DFT results

DFT-r2SCAN predicts that a Ga atom (bonded to 4 O; 1.90 Å from the defect) at an O vacancy (charge +2; the missing O was bonded to 1 In and 2 Ga; nearest metals Ga at 1.9 Å, Ga at 2.0 Å, In at 2.6 Å, In at 3.0 Å and Zn at 3.5 Å) in underdense amorphous InGaZnO4 of density 5.24 g/cm³ (remark: such values missed their lab check; a learned potential made the glass) has a nuclear quadrupole coupling constant C_Q of ⁷¹Ga of 24.6 MHz and an asymmetry ηQ of the quadrupole coupling tensor of 0.65.